Simulation summary

gamma-MoC (P-6m2), +1.8% shear strain between [0001] and [11-20] by HSE06 hybrid DFT → electronic density of states near the Fermi level (within about 0.2 eV) 0.154 states/eV per atom, average v$_{F}$ 6.428 10⁵ m/s, total energy per atom referenced to zero strain 3.066 meV per atom, tangential stress 5.386 GPa
Zr$_{2}$GaB (R$\bar{3}$m), -1% (11$\bar{2}$0) biaxial strain by r2SCAN meta-GGA → electronic density of states near the Fermi level (within about 0.2 eV) 0.415 states/eV per atom, average v$_{F}$ 5.224 10⁵ m/s, total energy per atom referenced to zero strain 2.565 meV per atom, mean in-plane stress σ$_{∥}$ (positive = tensile) -2.255 GPa
VRu$_{4}$Ge$_{3}$ (I4/mmm) by SCAN → electronic density of states near the Fermi level (within about 0.2 eV) 0.294 states/eV per atom, spin polarisation of the electronic states near the Fermi level 62.16 %, maximum spin magnetic moment on a single atom 0.905 Bohr magnetons
TiNbMoCo (Imm2) by SOGGA11 → electronic density of states near the Fermi level (within about 0.2 eV) 1.171 states/eV per atom, average v$_{F}$ 2.757 10⁵ m/s